Calculated properties

Calculations on H diffusion into the Mo(111) surface (surface-to-subsurface absorption (depth ≤2.15 Å) of the weakest-bound H from a 15.5 nm⁻² layer (8 per cell), most stable site to most stable site, other adatoms kept on the surface, no tunneling correction) with rev-vdW-DF2 + harmonic transition-state theory (remark: not checked against measurements; a lower route may have been missed; rough, as the saddle is mainly a motion of other atoms) yield a base-10 logarithm of the rate constant in s⁻¹ at 200 °C of 3.1, a base-10 logarithm of the rate constant in s⁻¹ at 300 °C of 4.9 and a base-10 logarithm of the rate constant in s⁻¹ at 400 °C of 6.1.